Calculated properties

Hf<sub>5</sub>In<sub>2</sub> in C2/m, No. 12 | GGA-PBEsol | shortest interatomic distance 3.029 Å
La<sub>2</sub>AgF<sub>8</sub> in C2/m, No. 12 | r²SCAN | shortest interatomic distance 2.092 Å